Simulation summary

compound & case & theory & remark & Hf 4f7/2 chemical shift referenced to the substrate's own Hf 4f7/2 line [eV] & initial-state contribution to the Hf 4f7/2 core-level shift relative to the substrate peak [eV] & final-state (screening) contribution to the Hf 4f7/2 binding energy shift from the substrate line [eV] \\
\hline
bare m-HfO$_2$($\bar{1}$11) surface & surface Hf atom (bonded to H and 6 O; 1.3 Å below the adsorbate-free surface's top heavy atom) beside reacted SiH3(NiPr2) (split into C6H16NSi (on O) and H (on Hf)), coverage 0.76 per nm² & r2SCAN ΔSCF on r2SCAN+rVV10 geometries & its lab check passed, but had no case like this; other products may be lower; less sure for a transition metal in a compound & -0.27 & -0.27 & 0.00 \\